Computed values

bare Mo(110), surface Mo atom (bonded to 10 Mo, and to Cl and Si of the adsorbate; 0.1 Å above the adsorbate-free surface's top heavy atom) beside intact adsorbed SiH2Cl2, coverage 0.89 per nm²; r²SCAN ΔSCF on r²SCAN+rVV10 geometries (remark: its lab check passed, but had no case like this; at best metastable, as a reacted form is lower); core-level Mo 3d5/2 binding energy (from the Fermi level, calibrated to one measured line): 227.80 eV; core-level Mo 3d5/2 binding-energy shift (relative to the substrate's own line): -0.10 eV; initial-state part of the Mo 3d5/2 shift (relative to the substrate's own line): 0.05 eV; final-state (screening) part of the Mo 3d5/2 shift (relative to the substrate's own line): -0.15 eV